1. AlInS₃ (R32, #155): PBE+D2 directional harmonic mean hole mass ⟨1/m_h*⟩⁻¹ 0.668 m_e
2. gamma-InSe (R3m), sheet, 3 layers: r2SCAN+D4 directional harmonic mean hole mass ⟨1/m_h*⟩⁻¹ 1.506 m_e
3. InGaAl2Se6 (R3): r2SCAN directional harmonic mean hole mass ⟨1/m_h*⟩⁻¹ 0.510 m_e
4. GeHfN₈Si₄ (Pm, #6): PBEsol (remark: doubtful) directional harmonic mean hole mass ⟨1/m_h*⟩⁻¹ 1.520 m_e
5. MnP₂S₆Sn (C2, #5): rev-vdW-DF2 directional harmonic mean hole mass ⟨1/m_h*⟩⁻¹ 0.963 m_e, maximum site-projected spin moment 4.201 Bohr magnetons
6. Bi₂S₂Sb₂Se₃Te (Pm, #6): PBE+D3 (remark: doubtful: the gap is so narrow that the bands may be inverted) directional harmonic mean hole mass ⟨1/m_h*⟩⁻¹ 0.296 m_e
7. BaSrTe4O12 (Amm2): PBEsol directional harmonic mean hole mass ⟨1/m_h*⟩⁻¹ 2.307 m_e, highest Gamma-point phonon wavenumber of the calculated cell 777.2 cm^-1
8. KO₃RbSn₂ (R-3m, #166): r2SCAN+D3(BJ) directional harmonic mean hole mass ⟨1/m_h*⟩⁻¹ 0.195 m_e
9. AlInSSe (Pm, #6): PBE+rVV10L directional harmonic mean hole mass ⟨1/m_h*⟩⁻¹ 0.349 m_e
10. BiSbTe₃ (R3m, #160), sheet, 2 layers: r2SCAN+D4 directional harmonic mean hole mass ⟨1/m_h*⟩⁻¹ 0.728 m_e
11. RbKLa2Te4 (C2/m): PBE directional harmonic mean hole mass ⟨1/m_h*⟩⁻¹ 0.503 m_e, Voigt–Reuss–Hill shear modulus 13.91 GPa, Young's modulus E in the Hill approximation 35.04 GPa, Poisson's ratio (Hill) 0.260, polycrystalline longitudinal sound velocity 3.036 km s⁻¹
12. Al₂GaIn₅P₆Sb₂ (Fmm2, #42): r2SCAN (remark: doubtful) directional harmonic mean hole mass ⟨1/m_h*⟩⁻¹ 0.303 m_e
13. Ba₄Cl₅F₃ (Pm, #6): PBEsol (remark: doubtful) directional harmonic mean hole mass ⟨1/m_h*⟩⁻¹ 2.507 m_e
14. HfO₁₂Pb₄SnZr₂ (I4mm, #107): PBE directional harmonic mean hole mass ⟨1/m_h*⟩⁻¹ 0.783 m_e
15. MoS₃SeW (Cm, #8), sheet, 2 layers: LDA directional harmonic mean hole mass ⟨1/m_h*⟩⁻¹ 1.199 m_e
16. BrFNa₂ (P4/mmm, #123): vdW-DF-cx directional harmonic mean hole mass ⟨1/m_h*⟩⁻¹ 1.771 m_e, Voigt–Reuss–Hill shear modulus 17.23 GPa, Young's modulus E in the Hill approximation 42.74 GPa, energy of mixing ΔE_mix (reference states: NaF and NaBr, both in space group Fm-3m) 208.1 meV/atom, Poisson's ratio (Hill) 0.240, polycrystalline longitudinal sound velocity 4.240 km s⁻¹